{"formula": "PaBN", "sg": "Cmcm, orthorhombic", "xc": "r2SCAN meta-GGA", "volume [Å³/atom]": 12.1}
{"formula": "TaGa7", "sg": "P4/mmm", "case": "no spin", "xc": "r2SCAN meta-GGA", "volume [Å³/atom]": 18.6}
{"formula": "In2SrBaSe5", "sg": "P2_1/c, monoclinic", "xc": "r2SCAN meta-GGA", "volume [Å³/atom]": 31.0}
{"formula": "RhCu2O2F", "sg": "Cmcm, orthorhombic", "xc": "r2SCAN meta-GGA", "volume [Å³/atom]": 12.7}
{"formula": "IrGa2O5", "sg": "P2/m, monoclinic", "xc": "r2SCAN meta-GGA", "volume [Å³/atom]": 10.8}
{"formula": "MnAs2O4", "sg": "P42/mbc", "xc": "HSEsol", "volume [Å³/atom]": 14.7}
{"formula": "ScSiBi4", "sg": "P-1", "xc": "r²SCAN+rVV10", "volume [Å³/atom]": 28.6}
{"formula": "NbLi3O3", "sg": "C2/m, monoclinic", "xc": "r2SCAN meta-GGA", "volume [Å³/atom]": 9.6}